| Compound | Symmetry | System | Method | Remark | Result |
|---|---|---|---|---|---|
| BiSF | Pnma | neutral F interstitial, 24-atom cell | vdW-DF2 | - | theoretical largest gap near EF 0.904 eV; theoretical energy separation between the highest filled and lowest empty states 0.528 eV |
| Ru2IrO6 | - | (0001) film, about 8 Å thick ({111} on the underlying cubic axes), with Se for the outermost O | rMS-RPBEl | - | theoretical band gap Eg 0.00 eV |
| CaY3Si8 | P-4m2 | neutral Y vacancy (site 1 of 2), 24-site supercell, all Δμ = 0 relative to the elemental phases | DFT (r2SCAN) | doubtful | E_f 2.75 eV |
| ScNiAlO4 | Imma | neutral Sc vacancy, 28-atom cell | DFT (PBEsol) | not the ground state | total spin magnetic moment of the cell 5 μ_B; highest spin moment of any atom 0.957 μ_B |
| PuCl3 | P63/m | - | DFT (PBEsol) | - | highest spin moment of any atom 4.740 μ_B |
| B2 CoFe | Pm-3m | - | PBEsol+DMFT | - | largest persistent d-electron local moment in the paramagnet 2.318 μ_B; instantaneous d-shell moment (maximum over sites) 2.619 μ_B |
| ZnTiNb2O8 | P2 | neutral O vacancy (site 2 of 4), 24-site supercell, all Δμ = 0 relative to the elemental phases | hybrid DFT (HSE06) | doubtful: it includes the strain energy of another functional's geometry | E_f 5.24 eV |
| SnZnCrSe4 | Imma | Au at the Sn position, 1-in-4 replacement | PBEsol+DMFT | - | largest persistent d-electron local moment in the paramagnet 3.405 μ_B; instantaneous d-shell moment (maximum over sites) 3.605 μ_B |